First-principles data

gaseous TiH(iPr)3, name: hydridotriisopropyltitanium; G0W0@ωB97X-D3(BJ)//ωB97X-D3(BJ) (remark: not checked against measurements); BE of occupied level 7 (levels counted from the highest, degeneracies grouped) 14.0 eV; BE of occupied level 8 (levels counted from the highest, degeneracies grouped) 14.6 eV; BE of occupied level 9 (levels counted from the highest, degeneracies grouped) 15.1 eV; BE of occupied level 10 (levels counted from the highest, degeneracies grouped) 15.5 eV; BE of occupied level 11 (levels counted from the highest, degeneracies grouped) 18.7 eV; BE of occupied level 12 (levels counted from the highest, degeneracies grouped) 18.7 eV
GaP (110) surface, no adsorbates, etch step (*F)(*PH)GaF2 → the surface without it + GaF3(g) (GaF3 leaving; once the site has reacted with 3 HF), simulation cell with a 1.25 nm² cross-section parallel to the surface; r2SCAN+rVV10 (remark: not checked against measurements; it's only for a move to another site; the saddle may be that of another motion); activation energy 0.60 eV; reverse barrier from the adsorbed products 0.54 eV; maximum energy climb along the path through desorption, from any state to a later one 2.21 eV
amorphous oxide with a metal composition of In:Ga:Zn = 2:3:1, In atom (bonded to 6 O at 2.13 to 2.42 Å), defect-free, melt-quenched sample 5; r2SCAN with semicore states (remark: such values missed their lab check, which had only other elements; a learned potential made the glass); ¹¹⁵In quadrupolar coupling constant C_Q -112 MHz
phosphorus-doped γ-InSe, R3m, with P substituting for 6.25% of the Se atoms (1.1×10²¹ /cm³), bulk, neutral dopants in a periodic supercell, site with 3 In neighbors below the layer midplane (along z), pristine r2SCAN+rVV10 lattice constants, 3m site symmetry, SOC neglected; TASK on r2SCAN+rVV10 geometries (remark: the same calculation in HSE06 missed its lab check; another form is close in energy, and other methods may prefer it); hole optical effective mass along c from the rigid bands of the pristine host at equal carrier density 0.356 m0; m*$_{opt}$ ⊥ c (rigid-band model of the undoped host at the same hole density) 1.32 m0
tantalum boride (TaB$_2$) (P6/mmm, hexagonal), lithium diffusion by exchange with a vacancy, substitutional on the Ta site, paired with V_Ta; RPBE on r2SCAN geometries (remark: not checked against measurements; activation energies built on it missed their lab check); E$_m$ in the (001) plane 5.87 eV; upper bound on the migration barrier for three-dimensional diffusion 8.20 eV; highest saddle-point energy for solute jumps, relative to the most stable solute–vacancy pair 1.97 eV
reaction Al(C2H5)(dmap)* → Al(dmap)* + C2H5* on Al/Cu-terminated θ-CuAl2(101), dmap: 1-dimethylamino-2-propoxide; harmonic transition-state theory on rev-vdW-DF2 (remark: this method missed its lab check on barriers); log10(k$_1$/s⁻¹), forward step, T = 200 °C 2.5; log10(k$_1$/s⁻¹), forward step, T = 300 °C 4.2; log10(k$_1$/s⁻¹), forward step, T = 400 °C 5.4; log10 of the site-normalized backward rate constant in s⁻¹ at unit coverages, 300 °C 5.0
an extra N atom in amorphous Ta50N32O18, in one cell, at the highest saddle of the easiest endless path, with nearby atoms Ta 2.01, Ta 2.02, Ta 2.10 Å away, without zero-point energy; DFT-r2SCAN (remark: not checked against measurements; a cell of the glass isn't fully settled; the settled glass's own saddles weren't calculated, which makes the barrier unsure; exchange with the host's own atoms wasn't searched, and may be easier; for H in metallic glasses such barriers are mostly above the measured ones; a learned potential made the glass); E$_a$ for permeation from N$_2$(g) per atom 0.13 eV
am-InGaZnO$_4$ with a surface OH concentration of 6.9 per nm², C atom (bonded to 3 H and In; C-In 2.18 Å) of intact adsorbed (3-dimethylaminopropyl)dimethylindium, θ = 0.86 nm⁻²; r2SCAN on r2SCAN+rVV10 geometries (remark: one small patch, and a learned potential made the glass; the surface is metastable, as it has a lower form; partly dissociated, with a bond stretched by over 18%; a bond of the surface opens); net Bader charge of the carbon atom in the ground state -0.35 e; C Bader charge (core-hole state, incl. hole charge) -1.21 e; Bader electrons gained by the adsorbate upon core-hole creation (overestimates the charge transfer) 0.12
amorphous oxide with a metal composition of In:Ga:Zn = 1:1:4, In atom (bonded to 5 O; 2.99 Å from the defect) at an O vacancy (charge 0; the missing O was bonded to 1 In and 2 Zn; nearest metals Zn at 1.6 Å, Zn at 1.7 Å, In at 1.8 Å, Zn at 2.8 Å and In at 3.0 Å); HSE06 on r2SCAN geometries (remark: such values missed their lab check, which had only other elements; a learned potential made the glass); ¹¹⁵In quadrupolar coupling constant C_Q 209 MHz
aluminum nitride (AlN) (P6$_3$mc, hexagonal), ordered alloy with Y substituting for 1 of 4 Al atoms, wurtzite, charge-neutral Al$_3$YN$_4$ supercell, space group P3m1, Y occupying entire (0001) planes, uniaxial tension along [0001], other stress components relaxed; DFT-r2SCAN (remark: the cell distorts with no load, and only one orientation of that was followed; a plane has slipped, so the cell is no longer wurtzite); lateral strain normal to both the tensile axis and [2$\bar{1}$$\bar{1}$0] at 13.8% elongation -1.2 %; lateral strain normal to both the tensile axis and [2$\bar{1}$$\bar{1}$0] at 15% elongation -1.2 %; lateral strain normal to both the tensile axis and [2$\bar{1}$$\bar{1}$0] at 16.2% elongation -1.0 %; lateral strain normal to both the tensile axis and [2$\bar{1}$$\bar{1}$0] at 17.5% elongation -0.9 %
the gas-phase dissociative ionization e⁻ + V(NtBu)I3 → VI3⁺ + NtBu + 2 e⁻; ωB97M-V//ωB97X-D3(BJ) (remark: not checked against measurements; the double hybrid and the other functionals disagree); thermochemical threshold at 0 K 12.42 eV
amorphous gallium zinc oxide with an atomic Ga:Zn ratio of 5:1, O atom (bonded to 3 Ga; 3.75 Å from the defect) at an O vacancy holding two H (charge 0; as two H on metals; the missing O was bonded to 3 Ga; nearest metals Ga at 1.7 Å, Ga at 1.9 Å, Ga at 2.1 Å, Zn at 2.9 Å and Ga at 3.0 Å); DFT-r2SCAN (remark: not checked against measurements; a learned potential made the glass; with the core hole its sign may differ); initial-state contribution to the O 1s binding energy shift from the average over O atoms in the defect-free film 0.37 eV; initial-state O 1s core-level binding energy shift relative to the same atom in the defect-free structure 0.02 eV